{"formula": "rhombohedral Bi2S2Se", "sg": "R3m", "xc": "HSE06+D3(BJ)", "effective mass of electrons [m_0]": 0.19}